Simulation summary

1. rubidium zinc sulfide Rb₂Zn₃S₄ (Ibam), T = 300 K: r2SCAN third-order anharmonic force in classically sampled thermal configurations as a percent of the harmonic force 24, percentage share of four-phonon interactions in the scattering of heat-conducting phonons 15, 100 × κC/(κP + κC) 13
2. Cr₄CuGeS₈ (F4̄3m), T = 600 K: r2SCAN third-order anharmonic force in classically sampled thermal configurations as a percent of the harmonic force 23, percentage share of four-phonon interactions in the scattering of heat-conducting phonons 9, 100 × κC/(κP + κC) 8
3. barium magnesium rhenium nitride Ba₂MgReN₄ (P2₁/m), T = 300 K: r2SCAN third-order anharmonic force in classically sampled thermal configurations as a percent of the harmonic force 17, percentage share of four-phonon interactions in the scattering of heat-conducting phonons 6, 100 × κC/(κP + κC) 3
4. FeNi₂AsO₆ (R3), T = 600 K: r2SCAN+U third-order anharmonic force in classically sampled thermal configurations as a percent of the harmonic force 19, percentage share of four-phonon interactions in the scattering of heat-conducting phonons 7, 100 × κC/(κP + κC) 8
5. barium niobium molybdenum oxide Ba₃Nb₂MoO₉ (P3̄m1), T = 300 K: r2SCAN+U third-order anharmonic force in classically sampled thermal configurations as a percent of the harmonic force 15, percentage share of four-phonon interactions in the scattering of heat-conducting phonons 5, 100 × κC/(κP + κC) 6
6. WTiZnBa₃O₉ (P6₃mc), T = 600 K: r2SCAN third-order anharmonic force in classically sampled thermal configurations as a percent of the harmonic force 22, percentage share of four-phonon interactions in the scattering of heat-conducting phonons 15, 100 × κC/(κP + κC) 44
7. SrSO₃ (strontium sulfite) (P2₁/m), T = 300 K: r2SCAN third-order anharmonic force in classically sampled thermal configurations as a percent of the harmonic force 14, percentage share of four-phonon interactions in the scattering of heat-conducting phonons 18, 100 × κC/(κP + κC) 8
8. yttrium tungsten nitride YWN₃ (Cmcm), T = 300 K: r2SCAN third-order anharmonic force in classically sampled thermal configurations as a percent of the harmonic force 12, percentage share of four-phonon interactions in the scattering of heat-conducting phonons 3, 100 × κC/(κP + κC) 1
9. calcium bismuth oxide CaBi₂O₄ (C2/m), T = 600 K: r2SCAN+rVV10 third-order anharmonic force in classically sampled thermal configurations as a percent of the harmonic force 24, percentage share of four-phonon interactions in the scattering of heat-conducting phonons 17, 100 × κC/(κP + κC) 20
10. 3C-barium ruthenate, T = 600 K: r2SCAN third-order anharmonic force in classically sampled thermal configurations as a percent of the harmonic force 28, percentage share of four-phonon interactions in the scattering of heat-conducting phonons 16, 100 × κC/(κP + κC) 10
11. Ta₃N₅ (tantalum(V) nitride) (Cmcm), T = 600 K: r2SCAN third-order anharmonic force in classically sampled thermal configurations as a percent of the harmonic force 17, percentage share of four-phonon interactions in the scattering of heat-conducting phonons 10, 100 × κC/(κP + κC) 10
12. VMoO₅ (vanadyl molybdate) (P4/n), T = 300 K: r2SCAN+U+rVV10 third-order anharmonic force in classically sampled thermal configurations as a percent of the harmonic force 14, percentage share of four-phonon interactions in the scattering of heat-conducting phonons 8, 100 × κC/(κP + κC) 6